Task: estimate the MACE-MPA-0+D3(BJ) (machine-learned potential) result for rhombohedral Al3GaO6 in No. 155 (R32 configuration, 50% heteroatomic pairs).
Answer: relative energy vs. R3 ordering 8.308 meV/atom